Computed values

compound, space group, case, method, average DOS within approximately ±0.2 eV of the Fermi level [states/eV per atom]
Sc4Au3Sn, R-3m, "(10-10) surface, 5.6 Å film", PBEsol, 0.727